First-principles data

NbWSSe3 in P3m1, neutral Nb vacancy, 24-atom cell, from the pure elements / PBE+D3(BJ) / defect formation energy: 4.8 eV
ordered CdSe0.5S0.5 in P-4m2, neutral vacant S site, 32-atom cell, from the pure elements / DFT (PBEsol) / defect formation energy: 2.7 eV
fcc Ru, neutral interstitial H, 27-atom cell, from the pure elements / DFT (r2SCAN) / defect formation energy: 0.2 eV
KLaO6Ti2 in Cm, neutral vacant Ti site (site 1 of 2), 30-atom cell, from the pure elements / DFT (PBE) / defect formation energy: 14.2 eV
wurtzite MgSe in P6_3mc, neutral interstitial Cu, 36-atom cell, Mg-rich / DFT (PBEsol) / defect formation energy: 2.3 eV
Al2Mg in Cmmm, neutral interstitial B, 36-atom cell, Mg-rich / PET-MAD-S 1.6 (machine-learned potential) / defect formation energy: 0.8 eV
MgO3Si in R32, neutral vacant Mg site, 40-atom cell, from the pure elements / SevenNet-l3i5 (machine-learned potential) / defect formation energy: 7.2 eV
TaC in P3m1, neutral C vacancy (site 1 of 5), 30-atom cell, C-rich / PET-MAD-S 1.6 (machine-learned potential) / defect formation energy: 2.1 eV